Calculated properties

monoclinic Nb4Co5Ir3 in #10 by r2SCAN meta-GGA (remark: doubtful) → highest zone-centre vibration of the computed cell 345.4 cm⁻¹
orthorhombic MoRu7 in #35 by PET-OMat-S (machine-learned potential) → energy of formation -0.02 eV/atom
orthorhombic SrPbHf2S6 in #44 by DD-r²SCANH → calculated band gap 2.13 eV
trigonal CaYAu2Ge2 in #164 by HSE06 hybrid DFT (remark: without LO-TO splitting) → top optical phonon 200 cm-1
hexagonal LaAgCuGa3 in #187 by GGA-PBEsol → volume 18.1 Å³/atom
monoclinic ordered Pd2In0.5Ga0.5Al2 in #12 by r2SCAN meta-GGA → mean distance from Ga to its 6 nearest neighbours 2.581 Å, mean distance from In to its 6 nearest neighbours 2.687 Å
orthorhombic VNiSi in #74 by SevenNet-l3i5 (machine-learned potential) → energy of formation -0.53 eV/atom
trigonal Sn4Si3C in #156, +2.25% (0001) biaxial strain, out-of-plane dimension fixed by DFT-LDA → density of states within about 0.2 eV of the Fermi level 0.142 states/eV per atom
tetragonal CdSn3Se4 in #123 by r2SCAN meta-GGA → energy of formation -0.46 eV/atom
Hf2Mo2C3N in Pmmm by PBEsol+DMFT → largest lasting moment of a d shell in the paramagnet 0.096 μB, largest instantaneous moment of a d shell 1.719 μB, mass enhancement of the quasiparticles 1.085
monoclinic CaGe4O9 in #5 by DFT-LDA → calculated smallest direct gap 3.233 eV
trigonal Al3PAsSb in #156 by r²SCAN+SOC → volume 24.1 Å³/atom